Simulation summary

HfZr3S8 (I-42m) was studied in GGA-PBE, where its m_h* (harmonic average over directions) equals 0.472 m_e.
Within GGA-PBEsol, tetragonal GeSi2 (I-4m2) (+2% uniaxial strain along [001]) is found to have a m_h* (harmonic average over directions) of 0.163 m_e, a total energy per atom referenced to zero strain of 2.913 meV per atom and a uniaxial stress (tension positive) of 2.280 GPa.